According to HSE06, a Si vacancy near the interface of SiO2 on the polar faces of 4H-SiC (3.2 Å into the 4H-SiC from interface 1, the Si face, (0001), of 4H-SiC against SiO2, at a site bonded to 4 C) (remark: one site in one model; this method missed its lab check) has a Franck–Condon level for -1 → -2 above the valence band top of 4H-SiC of 2.56 eV, a structural relaxation energy after vertical charging, q = -1 to q = -2 of 0.44 eV, a Franck–Condon level for -2 → -1 above the valence band top of 4H-SiC of 1.78 eV, a structural relaxation energy after vertical charging, q = -2 to q = -1 of 0.33 eV and a ΔQ (-1/-2) of 1.1 amu^½ Å.